Simulation summary

formula, system, theory, remark, ¹⁷O quadrupolar coupling constant C_Q [MHz]
amorphous InGaZnO4 of low density (4.75 g/cm³), "O atom (bonded to 1 Ga and 3 Zn at 1.86 to 2.05 Å), defect-free, quenched sample 2", HSE06 on r²SCAN geometries, such values missed their lab check; a learned potential made the glass, 1.79